Calculations on Ca2Rh3Zn [R-3m, #166] with r2SCAN+D3(BJ)-ATM yield a density of states within about 0.4 eV of the Fermi energy of 0.787 states/eV per atom.
With PBEsol, we obtain for a neutral B interstitial in Rh2Ga5 [P-1] (28-atom cell) a density of states within about 0.4 eV of the Fermi energy of 0.276 states/eV per atom.
Calculations on In6GaBi [P4/mmm] with LDA yield a density of states within about 0.4 eV of the Fermi energy of 0.462 states/eV per atom.
Calculations on a Te substitutional on Se (Te_Se) (site 1 of 4) in 4H-NbSe2 (doped with 12.5% tellurium) with MN15-L yield a density of states within about 0.4 eV of the Fermi energy of 0.743 states/eV per atom.
Calculations on Ge7C [P-43m] with r2SCAN yield a density of states within about 0.4 eV of the Fermi energy of 0.088 states/eV per atom, a Voigt–Reuss–Hill shear modulus of 59.43 GPa, a Hill-averaged Young's modulus of 144.6 GPa, a mixing enthalpy (reference states: C and Ge, both in space group Fd-3m) of 304.8 meV/atom, a VRH Poisson's ratio of 0.216 and a hardness (Vickers, empirical estimate) of 8.974 GPa.
With PBEsol, we obtain for ordered Si0.5Ge0.25Sn0.25 [R3m, #160] a density of states within about 0.4 eV of the Fermi energy of 0.063 states/eV per atom.
Calculations on PdPS [P213, #198] with SOGGA11 yield a density of states within about 0.4 eV of the Fermi energy of 0.447 states/eV per atom.
With r2SCAN, we obtain for a Sb substitutional on Ge (Sb_Ge) (site 1 of 2) in HfCo4Ge6 [I-42m, #121] (sublattice concentration 1/18) a density of states within about 0.4 eV of the Fermi energy of 0.508 states/eV per atom.
Calculations on a Cl substitutional on N (Cl_N) in V3Ga2N [P4132, #213] (sublattice concentration 1/4) with mBEEF yield a density of states within about 0.4 eV of the Fermi energy of 0.668 states/eV per atom.
With SCAN+rVV10, we obtain for IrPt2NiAl4 [Fmm2, #42] a density of states within about 0.4 eV of the Fermi energy of 0.322 states/eV per atom.
With PBEsol, we obtain for a neutral Pd vacancy defect (Vac_Pd) (10-fold site) in MnPd5Bi [P4/mmm, #123] (supercell of 28 atoms) a density of states within about 0.4 eV of the Fermi energy of 0.491 states/eV per atom, a spin polarization around the Fermi energy of 20.50 %, a net spin magnetisation per cell of 17.78 μB and a largest on-site spin moment of 3.986 μB.
Calculations on La6GeBi2Te3 [C2/m] with LDA yield a density of states within about 0.4 eV of the Fermi energy of 0.353 states/eV per atom.